Computed values

Mo(C<sub>6</sub>H<sub>6</sub>)(CO)<sub>3</sub> adsorbed on Mo(110) already carrying 1.7 C<sub>6</sub>H<sub>6</sub> adsorbates per square nanometre, surface cell area 1.75 nm² by rev-vdW-DF2 → shortest bond from adsorbate Mo to surface Mo 2.83 Å, shortest bond from adsorbate C to surface Mo 2.15 Å, shortest bond from adsorbate O to surface Mo 2.14 Å, longest Mo-C bond length within the adsorbate 2.37 Å, longest C-C bond length within the adsorbate 1.43 Å, longest C-O bond length within the adsorbate 1.37 Å